Simulation summary

## oxygen vacancy near the interface of (110)-oriented GaAs with HfO2, located 2.0 Å into the amorphous HfO2 film from interface 1, the upper (110) GaAs surface, bonded to 3 Hf atoms
r2SCAN meta-GGA results
remark: one site in one model; a lower structure may be missing; the same calculation in HSE06 missed its lab check
transition level above valence band of GaAs (+2/+1): 0.04 eV